Calculated properties

[r2SCAN+rVV10] amorphous Si3N4 with 4.3 NH2 and 4.3 NH per nm², reaction N-H* + Ru(EtCp)2 → N-Ru(EtCp)* + EtCpH (Ru(EtCp)2 = bis(ethylcyclopentadienyl)ruthenium) at a full inhibitor layer of acetylacetone (enol) (bound by Hacac + NH2* → C5H7O2* + NH3; 3.4 per nm²), less one molecule per cell,, 1.16 nm² cell (remark: not checked against measurements; its edge-sharing tetrahedra may be unusually reactive; one patch of a glass that a learned potential made; the slab has a lower form): transition-state energy relative to the separated reactants = 2.55 eV, activation barrier from the adsorbed state = 3.39 eV, shift of the transition-state energy by the inhibitor, inhibited less uninhibited surface, each at its best site = 0.93 eV, ΔE_rxn (separated reactants → adsorbed products) = 1.82 eV, net reaction energy with reactants and products at infinite separation = 2.56 eV
[rev-vdW-DF2] (101)-oriented alpha-cristobalite SiO₂ with 4.9 Q3 Si-OH surface sites per nm², band of the O-H stretch of OH bonded to Si (the higher in wavenumber of 2 such; one mode per cell) at the reacting site after the step O-H* + SiH2I2 → O-SiH2I* + HI, 1.6 nm² cell (remark: not checked against measurements; the product may have lower forms): IIR per cell (E ⊥ surface) = 33 km/mol